a calculation of effective masses (r2SCAN on HSE06's structure, without spin-orbit coupling) run on Li2GaGeO3N (P21) (remark: or more) finished: maximum eigenvalue of the hole effective-mass tensor = 50 m_0